Simulation summary

[rev-vdW-DF2] adsorbed N atom on Al3Sc(111) with mixed Al–Sc termination: minimum adsorbate–surface N–Al distance = 1.83 Å, minimum adsorbate–surface N–Sc distance = 1.98 Å
[rev-vdW-DF2] N2H4 on clean NiAl(110), molecularly adsorbed at 1.08 per nm²: shortest N-Al bond length between adsorbate and surface = 2.08 Å
[r2SCAN+rVV10] aniline adsorbed on bare α-Al2O3(0001), molecularly adsorbed at 0.73 per nm²: shortest N-Al bond length between adsorbate and surface = 2.03 Å, largest change in C-N bond length on adsorption = 0.054 Å, maximum adsorption-induced C–C bond length change = 0.013 Å, largest change in N-H bond length on adsorption = 0.010 Å
[rev-vdW-DF2] N(CH3)3 on Al-terminated θ-CuAl2(001): minimum adsorbate–surface N–Al distance = 2.21 Å, length of the C–N bond in the adsorbed state = 1.48 Å